DFT results

We ran optB86b-vdW on Rb$_{3}$Ti$_{3}$O(PO$_{4}$)$_{3}$(P$_{2}$O$_{7}$) [Pca2$_{1}$] and found that its volume is 13.9 Å^3/atom.